DFT results

The model's only W atom bonded to 13 W and one Zr in the electrode in a stack of orthorhombic Hf₀.₅Zr₀.₅O₂ MIM structure with W(001) electrodes was studied in PBEsol on r2SCAN geometries (remark: atoms' shifts narrowly missed their lab check; one small model of the interface), where its W 4f binding-energy shift without final-state screening, taking the mean line inside the electrode as zero equals -0.02 eV.

Within PBEsol on r2SCAN geometries, the model's only W atom bonded to ten W, one O and one Si in the electrode in a stack of amorphous SiO₂ layer between (110)-oriented tungsten electrodes with an additional 1.8 oxygen atoms per square nanometre (remark: atoms' shifts narrowly missed their lab check; one small model of the interface; the stack has a lower, rebuilt form) is found to have a W 4f binding-energy shift without final-state screening, taking the mean line inside the electrode as zero of 0.10 eV.